compound; symmetry; case; method; remark; result
the reaction Al(C2H5)2(Cp)* → Al(C2H5)(Cp)* + C2H5* on Al/Ir-terminated IrAl(110); -; -; r2SCAN+rVV10//rev-vdW-DF2; the same calculation in rev-vdW-DF2 missed its lab check; "intrinsic activation energy of the surface step, from the adsorbed reactant 0.45 eV; transition-state energy referenced to the vapour-phase reactant -3.44 eV"
Rh-for-Ru substitution in amorphous Ru50Ta50; -; average over sites; r²SCAN; "not checked against measurements; a learned potential made the glass; only 2 sites gave a value"; E_sub with μ_Rh and μ_Ru set to the bulk elements -0.43 eV
CuAu-I ordered As2GaIn; -; Si_Ga-V_In associate, ordered alloy, ground-state structure in each charge state; HSE; "it may have changed its form; not checked against measurements"; change in defect formation energy at +2% biaxial strain in the (001) plane for charge state 0 324 meV
amorphous Al2O3 layer between (110)-oriented molybdenum electrodes with an additional 6.2 oxygen atoms per square nanometre; -; "O atom (bonded to 1 Si at 1.64 Å and 2 Al at 1.82 to 1.95 Å; bonded to the added Si; 3.9 Å into the amorphous Al2O3 from the electrode's outer plane) at Si on Al's site (2.9 Å into the amorphous Al2O3 from the electrode's outer plane) in a stack"; PBEsol ΔSCF on r2SCAN geometries; "atoms' shifts narrowly missed their lab check; one small model of the interface; the stack has a lower, rebuilt form; includes a wider rearrangement of the stack"; "E_B(O 1s, with defect) − E_B(O 1s, same atom without defect) 1.69 eV; initial-state O 1s binding energy shift relative to the same atom in the defect-free structure 1.60 eV; final-state relaxation contribution to the O 1s BE shift vs. the same atom with no defect 0.09 eV"
Mg on Ga's site in free-standing monolayer GaS; -; -; r2SCAN+rVV10+SOC; such values missed their lab check; "(0/+1) donor level above the valence band 0.36 eV; (0/+1) donor level below the conduction band 2.45 eV; (+1/0) charge transition level relative to the vacuum level -6.13 eV; (-1/0) acceptor level above the valence band 1.11 eV; (-1/0) acceptor level below the conduction band 1.69 eV; (0/-1) charge transition level relative to the vacuum level -5.38 eV"
one Pd atom on free-standing monolayer h-BN with a single N vacancy; -; -; r2SCAN+rVV10; not checked against measurements; "ΔE‡ for downward passage through the sheet, relative to the landing site on the upper face 3.78 eV; activation energy for passing through the sheet from below, starting from the landing site 3.78 eV"
the product complex of the gas-phase ligand exchange Al(CH3)2Cl + SiH2Cl2 → Al(CH3)Cl2 + SiH2ClCH3; -; singlet; ωB97X-D3(BJ); -; "r(Al–C) of the scissile bond 3.86 angstrom; Al-C Mayer bond order (bond broken by the reaction) 0.00; r(Si–Cl) of the scissile bond 4.29 angstrom; Si-Cl Mayer bond order (bond broken by the reaction) 0.00; Al–Cl separation for the bond created by the reaction 2.12 angstrom; Mayer bond index of the Al-Cl bond that the reaction creates 1.12"
isolated Ru adatom on one Zn layer pseudomorphic with Cu(111); -; -; r2SCAN+rVV10; "not checked against measurements; the adatom is metastable, as it's lower once it enters or rearranges the surface; functionals disagree on its spin; the added element's arrangement is assumed"; surface migration energy by the hopping mechanism, easiest direction 0.317 eV
a-SiO2 slab with 4.1 surface OH per nm²; -; "reaction O-H* + Ru(EtCp)2 → O-Ru(EtCp)* + EtCpH (Ru(EtCp)2 = bis(ethylcyclopentadienyl)ruthenium) at a full inhibitor layer of butyltrihydroxysilane (bound by Si(nBu)(OH)3 + H* → SiC4H11O2* + H2O; 2.8 per nm²), 1.45 nm² periodic slab model"; optB88-vdW//r2SCAN+rVV10; "not checked against measurements; from a constrained structure, not a true saddle; one patch of a glass that a learned potential made; the slab has a lower form"; "ΔE‡ relative to the separated reactants 1.77 eV; E_a from the adsorbed state 2.99 eV"
BeO; P63mc, hexagonal; intrinsic I_1 fault on the (0001) plane, ε_⊥ = +3% (tension positive), energies as enthalpies at the resulting constant normal stress; r²SCAN; -; "normal displacement across the fault (positive for expansion) 0.006 angstrom; change in electron potential energy across the fault in the direction of the cation face -0.095 eV"
amorphous In2O3; -; "In atom (bonded to 5 O and 1 H; to 4 O without the defect; 2.04 Å from the defect) at interstitial H (charge -1; as H on metal; nearest metals In at 1.9 Å, In at 2.0 Å, In at 2.9 Å, In at 3.1 Å and In at 3.1 Å)"; LAK on r2SCAN geometries; "such values missed their lab check, which had only other elements; a learned potential made the glass; usually not the lowest form at this charge"; ¹¹⁵In quadrupolar coupling constant C_Q -271 MHz
an isolated pair of neutral Se and Tl atoms; -; lowest electronic state found, spin-unrestricted; scalar-relativistic r2SCAN; -; "excess of α over β electrons at an interatomic distance of 0.35 Å 1; excess of α over β electrons at an interatomic distance of 0.45 Å 3; excess of α over β electrons at an interatomic distance of 0.5 Å 1; excess of α over β electrons at an interatomic distance of 0.6 Å 1; excess of α over β electrons at an interatomic distance of 0.7 Å 1; excess of α over β electrons at an interatomic distance of 0.8 Å 1"
wurtzite GaN with 25% Dy on the cation sublattice; -; zero external stress, single Ga36Dy12N48 SQS cell, lowest-lying free (unconstrained) switching path found, 48-f.u. cell; r2SCAN+rVV10; not checked against measurements; transition-state energy for polarization switching, relative to the initial polar state 92.3 meV per formula unit
T-phase (P42/nmc) Hf0.5Zr0.5O2 (100) film with 8 layers of metal ions and vacuum on both sides; -; Miller indices referred to a 3.6 × 3.6 × 5.2 Å cell, alternating Hf and Zr planes, 3 H2O adsorbed per 37 Å² cell on each surface; r2SCAN+rVV10; "this method missed its lab check; it may have no barrier to the lower form; only metastable"; surface energy γ (mean of both faces, relative to the crystal and free H2O at 0 K) -0.2 J m-2
(11-20)-cut slab of B4 (wurtzite, P63mc) GaN with 5 cationic layers and vacuum on both sides; -; pristine surface; r2SCAN+rVV10; "not checked against measurements; the k-mesh can miss a band edge"; "ionization energy averaged over both surfaces 6.05 eV; EA (average of both surfaces) 4.02 eV; calculated band gap (counting any surface states) 2.0 eV"
gas-phase reaction OsO3 → OsO2 + O; -; -; PBE0-D3(BJ); -; "d_reactant(Os-O), leaving ligand 1.677 angstrom; total Mayer-Wiberg bond order to the leaving ligand 1.59; reciprocal of the compliance constant of the bond that breaks 950 N/m; total Bader charge of the departing ligand in the reactant complex -0.73 e; vertical electronic dissociation energy (unrelaxed fragments) 608 kJ mol⁻¹"
Ru2Al3 grain boundary (Os2Al3 structure type, asymmetric, 70°, planes (1 0 1)/(-5 -1 -2)); -; -; r²SCAN; -; "excess volume per unit area 0.29 angstrom; minimum Al-Al internuclear distance 2.51 angstrom; d_min(Al-Ru) 2.36 angstrom; minimum Ru-Ru internuclear distance 2.58 angstrom"
NZr; Fm-3m, cubic; random substitution of zirconium by aluminum, concentration 24% on the zirconium sublattice, 12.0 per 100 sites overall; GGA-PBEsol; -; density of states at the Fermi level 0.25 states/(eV atom)
gaseous Ru(O2CH)2; -; name: bis(formato)ruthenium; binary-encounter-Bethe (BEB) theory on Hartree-Fock orbitals with an ωB97M-V threshold; "not checked against measurements; Hartree-Fock's electronic state may differ from DFT's"; "Maxwellian electron-impact ionization rate coefficient at T_e = 2 eV 1.6e-16 m³/s; Maxwellian electron-impact ionization rate coefficient at T_e = 3 eV 1.5e-15 m³/s; Maxwellian electron-impact ionization rate coefficient at T_e = 5 eV 1.2e-14 m³/s; Maxwellian electron-impact ionization rate coefficient at T_e = 10 eV 7.1e-14 m³/s"
the gas-phase reaction Zr(NEtMe)(OMe)3 → Zr(NEtMe)(OMe)2 + OMe; -; -; ωB97M(2)//PBE0-D3(BJ); not checked against measurements; DH_298 (bond dissociation enthalpy) 467.6 kJ mol⁻¹
2H-MoSe2; P63/mmc; Si on Se's site; r2SCAN+rVV10 with HSE06 band edges; -; ZPL of the conduction-band-to-defect transition (initial charge state 0) 0.81 eV
hydrogenated amorphous silicon carbonitride (SiCN:H) with 39% H (modelled as Si36N22C28H54); -; reaction Si-N + HBr → Si-Br + H-N of one molecule with one Si-N bond, mean over 3 typical bonds; r2SCAN on r2SCAN+rVV10 geometries; "barely checked against measurements; the glass is a bond-switching model; probably about 0.2 eV too low, to judge by coupled cluster on molecules; many such bonds gave no path"; barrier height ΔE‡ relative to the infinitely separated molecule and glass 0.82 eV
MgO; Fm-3m, cubic; knocked-on oxygen atom, E_PKA = 42.8 eV, one run, T = 0 K, 184 atoms, CN = 6 (Mg), initial velocity along [0.2 -0.44 1], 26° off the PKA→bonded neighbor vector, impact parameter b = 0.8 Å to Mg 4.6 Å ahead; r2SCAN molecular dynamics; -; "time at which the potential energy reaches its maximum 53.8 fs; PKA displacement magnitude Δr at maximum E_pot 3.28 angstrom; minimum Mg–Mg pair separation r_min attained in the simulation box 1.95 angstrom; d_min(Mg–O) reached in the cell 1.23 angstrom; minimum O–O pair separation r_min attained in the simulation box 1.28 angstrom"
gas-phase reaction Al(EtCp)I2 → AlI2 + EtCp; -; -; a collision-limit estimate on ωB97M-V//PBE0-D3(BJ) with Lindemann falloff; not checked against measurements; lg(k_upper / s⁻¹) at 300 °C, 100 Pa of N2 -9.9
the reaction AlCl* + H* → Al* + HCl* on Al-terminated θ-CuAl2(001); -; -; harmonic transition-state theory on r2SCAN+rVV10//rev-vdW-DF2; "the same calculation in rev-vdW-DF2 missed its lab check on barriers; only an estimate, as no saddle converged"; "log10(k_f/s⁻¹) at 200 °C, per site at unit coverages 0.5; log10(k_f/s⁻¹) at 300 °C, per site at unit coverages 3.0; log10(k_f/s⁻¹) at 400 °C, per site at unit coverages 4.7; log10 k_b (s⁻¹ per site, unit coverages) at 300 °C 13.1"
breakdown of CH3C(C)CH already adsorbed on Al/Sc-terminated Al3Sc(111) into CH3CCH* and adsorbed C; -; -; harmonic transition-state theory on rev-vdW-DF2; "this method missed its lab check on barriers; an adsorbed atom has sunk below the surface"; log10 k_b (s⁻¹ per site, unit coverages) at 300 °C -0.1
amorphous In-Zn oxide (In:Zn = 1:3); -; O atom (bonded to 1 In and 3 Zn at 1.93 to 2.20 Å), defect-free, quenched sample 4; HSE06 on r2SCAN geometries; "such values missed their lab check; a learned potential made the glass"; electric quadrupole coupling constant C_Q of the O-17 nucleus 2.50 MHz
underdense amorphous InGaZnO4 of density 4.75 g/cm³; -; "O atom (neighbours Ga at 1.91 Å (which has 4 O), Zn at 2.04 Å (4 O), In at 2.19 Å (5 O), In at 2.40 Å (4 O); 2.81 Å from the defect) at interstitial H (charge -1; as H on metal; nearest metals In at 1.8 Å, Ga at 2.7 Å, Zn at 2.8 Å, Ga at 3.1 Å and In at 3.3 Å)"; HSE06 ΔSCF on r2SCAN geometries; "not checked against measurements; a learned potential made the glass; usually not the lowest form at this charge; without the cell's charged background, about 0.2 eV higher per unit of positive charge"; oxygen 1s core-level binding energy minus its mean value in the film without defects 0.11 eV
cubic diamond (C); -; Pd_C center, charge state -1, 3 unpaired electrons, free-carrier scattering neglected; r2SCAN + T-matrix and Boltzmann transport; "this method missed its lab check on dopants that give free carriers; leaves out scattering by the defect's spin or reorientation; rough, as it's largely extrapolated to long waves"; phonon thermal conductivity at 300 K and a defect density of 1 × 10²¹ cm⁻³ 120 W m-1 K-1
gas-phase dissociation HfCp2(OH)2 → HfCp2(OH) + OH; -; -; B2GP-PLYP-D3(BJ)//ωB97X-D3(BJ); not checked against measurements; bond cleavage energy at 0 K 4.87 eV
amorphous SiO2 layer between (110)-oriented molybdenum electrodes with an additional 1.8 oxygen atoms per square nanometre; -; "Mo atom (bonded to 1 O at 2.31 Å, 10 Mo at 2.56 to 3.30 Å and 1 Si at 2.80 Å; 3.9 Å from the defect's centre; 0.3 Å outside the electrode's outer plane) at Cl on O's site (2.0 Å into the amorphous SiO2 from the electrode's outer plane) in a stack"; r2SCAN ΔSCF; "atoms' shifts narrowly missed their lab check; one small model of the interface; the stack has a lower, rebuilt form; includes a wider rearrangement of the stack; atoms move off their sites"; E_B(Mo 3d, with defect) − E_B(Mo 3d, same atom without defect) 0.12 eV
HI adsorbed on Si0.5Ge0.5(100)-(2×1), with one H on each dimer atom; -; coverage 0.82 per nm², intact; rev-vdW-DF2//r2SCAN+rVV10; "not checked against measurements; one random arrangement of the alloy"; adsorbate binding energy E_b (more negative = stronger binding) -0.20 eV